* YAl5N6 (P-3m1), at 4 GPa: DFT (r2SCAN) theoretical E_g 0.52 eV
* hcp Ag (P6₃/mmc, #194), biaxially strained by -2% in the (0001) plane: DFT (PBE) theoretical E_g 0.00 eV [experiment: unstrained Ag (Fm-3m): band gap 0 eV (a metal, no gap)]
* Al3PAsSb (P3m1): GW (G0W0@PBE) theoretical E_g 1.10 eV
* titanium molybdenum silicide (TiMoSi₄) (F222, #22), under uniaxial strain of +2% in the [100] direction: DFT (PBE) theoretical E_g 0.00 eV